DFT results

At the LDA level, the (100) surface of VPt7 (space group I4/mmm) (9.7 Å film) (remark: doubtful) shows a work function φ of 5.46 eV.